Simulation summary

Formula; Case; Theory; Bond length C-C (at the defect) [Å]
4H-CSi; defect pair of antisite Si on the C sublattice and a C interstitial, 4H polytype, charge 0, C1 symmetry; PBEsol at r2SCAN's lattice; 1.470